Ca2SeO in P4/mmm by PBEsol (remark: doubtful: the cell and its end members may not have kept one structure) => energy of mixing from CaSe and CaO in the Fm-3m structure 411.5 meV/atom